Computed values

V₂FeNi₃ [P4/mmm, tetragonal] by DFT (LDA) → magnetic moment per atom 0.48 μB/atom
CdHfF6 [P4/mmm] by DFT (r2SCAN) → lattice constant a 4.189 Å, lattice parameter c 8.883 Å, mass per unit volume 4.312 g/cm^3, average nearest-neighbor distance 2.022 Å, first-shell F bond distance (max.) 2.095 Å